DFT results

monoclinic Ga2O3, pair made of the gallium self-interstitial and substitutional nitrogen on the oxygen site, charge +1, spin 1/2, on the O site with 3 Ga at a mean 1.87 Å, about Cs symmetry, nucleus: Ga with 4 O at 1.85 to 2.14 Å and 1 Ga at 2.52 Å, part of the defect, 2.52 Å from the atom with the most spin by DD-PBE0 on HSE06 geometries (remark: this charge is never the stable one; the isotropic part lacks core polarization) → isotropic hyperfine parameter a(⁶⁹Ga) 1185 MHz, anisotropic part (A∥ − a_iso)/2 of the ⁶⁹Ga hyperfine interaction 56.4 MHz
GaN, pair made of substitutional manganese on the gallium site and substitutional lithium on the gallium site, charge -2, spin 2, about Cs symmetry, nucleus: Ga with 4 N at 1.91 to 1.95 Å, 3.22 Å from the atom with the most spin by DD-PBE0 on HSE06 geometries (remark: the isotropic part lacks core polarization) → isotropic hyperfine parameter a(⁶⁹Ga) 13.2 MHz, anisotropic part (A∥ − a_iso)/2 of the ⁶⁹Ga hyperfine interaction 0.81 MHz